Task: estimate the r²SCAN result for Cu₃TaTe₂Se₂ (Cmm2, No. 35).
Answer: ε∞ 7.52, min. optical phonon freq. (Γ point) 67 cm-1, maximum zone-center phonon frequency with LO-TO splitting 279 cm-1 and polar coupling factor 1/ε(∞) − 1/ε(0) 0.0048

Task: estimate the r2SCAN+rVV10 result for CuGaCl4 (P-42c).
Answer: total (electronic + ionic) dielectric constant 5.0

Task: estimate the r2SCAN+rVV10 result for Li₂CdBr₄ (Pmn2₁, No. 31).
Answer: total (electronic + ionic) dielectric constant 5.0

Q: What does r²SCAN give for Ir2FeAl (P4/mmm)?
A: The root mean square Fermi velocity is 2.44 10⁵ m/s.

Q: What does PBEsol, quasi-harmonic to first order give for Cs₂Mo₃As₃ (P6̄m2, No. 187)?
A: The mean linear thermal expansivity at 300 K calculated with the PBEsol functional is 18.0 ppm/K, the average Grüneisen parameter at 300 K (PBEsol) is 1.22 and the PBEsol thermal pressure coefficient at 300 K is 1.78 MPa/K.

Q: What does HSE give for PtBe₂ (Fm3̄m, No. 225)?
A: The V/N is 12.6 Å3/atom.

Q: What does r²SCAN give for MoH2 (P63mc)?
A: The frequency of the highest optical mode at q = 0 neglecting LO–TO splitting is 1500 cm-1, the wavenumber of the softest optical phonon is 181 cm-1 and the in-phase vibration frequency of H and its periodic replicas is 1192 cm-1.

Q: What does r2SCAN+rVV10 give for CsNa₂As (Pmmn, No. 59)?
A: The magnetic moment is 0.00 μ_B/atom.